DFT results

Formula  Space group  Case  Theory  Remark  Highest-frequency Γ mode without LO–TO splitting [cm^-1]
ScRhPt₂  P4/mmm  -  PBEsol  without LO-TO splitting  247
Mo₃Cu  P2/m  on the lattice of Mo3Ag  EAM (force field)  without LO-TO splitting  244